DFT results

Compound; Symmetry; Method; 300 K mean free path of conduction electrons [nm]
tetragonal Ru2GaAl2; I4/mmm, No. 139; phonons alone in PBEsol, at 300 K; 17.0
FeSi-type PtAl; -; phonons alone in PBEsol, at 300 K; 17.7
tetragonal Zr2CuSb3; P-4m2, No. 115; phonons alone in PBEsol, at 300 K; 5.2
rhombohedral Li3Cu2P2; R-3m, No. 166; phonons alone in PBEsol, at 300 K; 6.8
orthorhombic YPdGa2; Cmcm, No. 63; phonons alone in PBEsol, at 300 K; 7.2
hexagonal LiPt3Sn2; P6/mmm, No. 191; phonons alone in PBEsol, at 300 K; 18.5
trigonal BaCeNi2P2; P-3m1, No. 164; phonons alone in PBEsol, at 300 K; 6.5
ThCr2Si2-type LaCo2Si2; I4/mmm, No. 139; phonons alone in PBEsol, at 300 K; 8.0
YbGaAl; P-3m1; phonons alone in PBEsol, at 300 K; 19.1
hexagonal LuAuSi; P-6m2, No. 187; phonons alone in PBEsol, at 300 K; 23.3
hexagonal Ti4InC2S; P-6m2, No. 187; phonons alone in PBEsol, at 300 K; 15.1
cubic Ti4C3N; Pm-3m, No. 221; phonons alone in PBEsol, at 300 K; 10.4
CuAu-type NaBi; -; phonons alone in PBEsol, at 300 K; 6.6
delta-Pd2Al3; P-3m1, No. 164; phonons alone in PBEsol, at 300 K; 24.3
rhombohedral LaNi2Ge; R-3m, No. 166; phonons alone in r2SCAN, at 300 K; 6.6
tetragonal SrPt3P; P4mm, No. 99; phonons alone in PBEsol, at 300 K; 5.1
hexagonal Hf2GeP; P63/mmc, No. 194; phonons alone in PBEsol, at 300 K; 2.8
tetragonal HfCo2B2; I4/mmm, No. 139; phonons alone in PBEsol, at 300 K; 12.9
cubic LuRu; Pm-3m, No. 221; phonons alone in PBEsol, at 300 K; 9.5
ScTaC2; R-3m; phonons alone in PBEsol, at 300 K; 17.4
trigonal MgAg5; P-3m1, No. 164; phonons alone in PBEsol, at 300 K; 37.5
tetragonal LiGa2Al2; I4/mmm, No. 139; phonons alone in PBEsol, at 300 K; 16.3
hexagonal W2Ir3Zn; P-6m2, No. 187; phonons alone in PBEsol, at 300 K; 10.2
tetragonal SrAu2Si2; I4/mmm, No. 139; phonons alone in PBEsol, at 300 K; 9.6
hexagonal NaSrHg2Sn2; P-6m2, No. 187; phonons alone in PBEsol, at 300 K; 5.2
rhombohedral ScMgH4; R-3m, No. 166; phonons alone in PBEsol, at 300 K; 10.1
hexagonal BaPdHg; P63/mmc, No. 194; phonons alone in PBEsol, at 300 K; 9.7
tetragonal ScWTcOs; P4/nmm, No. 129; phonons alone in r2SCAN, at 300 K; 37.3
YbZnAlH; P4/nmm; phonons alone in PBEsol, at 300 K; 10.5
tetragonal SrYS2; P4/nmm, No. 129; phonons alone in PBEsol, at 300 K; 4.4
tetragonal HfTiIr6; P4/mmm, No. 123; phonons alone in PBEsol, at 300 K; 8.3
NaLiNiH4; Pmmm; phonons alone in PBEsol, at 300 K; 40.0